Simulation summary

Task: estimate the PBEsol + defect scattering theory result for Si on Ti's site in Al3Ti (I4/mmm) (D022 structure) (remark: not checked against measurements).
Answer: residual resistivity in the dilute limit (averaged over directions) 31.4 μΩ cm per at.%

Task: estimate the RPBE + defect scattering theory result for Co substituting for Al (Co_Al) in nickel monoaluminide (NiAl) (Pm-3m, cubic) (remark: not checked against measurements; the functionals differ widely).
Answer: residual resistivity in the dilute limit 10.9 μΩ cm per at.%